Crystal; Symmetry; Theory; η_Q(Cr); Absolute value of the nuclear quadrupole coupling constant of chromium [MHz]; Highest NQR transition frequency for Cr [MHz]
tetragonal sodium magnesium chromium hydride Na2MgCrH6; P4/mmm; DFT-r2SCAN; 0.00; 2.04; 1.02